Calculated properties

Ta4VNi (Amm2) | r2SCAN | mean distance from Ta to its 8 nearest neighbours: 2.761 Å
Ta3V2Re6Si (Cmmm) | r2SCAN | mean distance from Ta to its 8 nearest neighbours: 2.698 Å
TaV4Si (Cmmm) | r2SCAN | mean distance from Ta to its 8 nearest neighbours: 2.633 Å
Ta2Nb3Au (Cmmm) | r2SCAN | mean distance from Ta to its 8 nearest neighbours: 2.841 Å
NbTa6W2 (Immm) | r2SCAN | mean distance from Ta to its 8 nearest neighbours: 2.851 Å
Nb12TaMo3 (Amm2) | r2SCAN | mean distance from Ta to its 8 nearest neighbours: 2.861 Å